- PtS2 (R-3m, rhombohedral): TASK computed offset of the lowest direct gap above the band gap from the TASK meta-GGA 0.18 eV
- AgCuCdSiSe4 (I-4, tetragonal), temperature: 300: PBEsol lattice thermal conductivity along the most conductive direction at room temperature from the Boltzmann transport equation with PBEsol 1.38 W/(m·K), average κ_L at room temperature without isotope scattering (PBEsol, phonon BTE) 1.32 W/(m·K), relative contribution of four-phonon processes to the scattering of heat-carrying modes at room temperature, from the Boltzmann transport equation with the PBEsol functional 25.3 %, mean free path at which the normalised cumulative κ_ph reaches 0.5 at room temperature in PBEsol BTE calculations 45.6 nm, κ_L along a at room temperature (PBEsol, phonon BTE) 1.38 W/(m·K), lattice thermal conductivity along the b axis at room temperature from the Boltzmann transport equation with PBEsol 1.38 W/(m·K)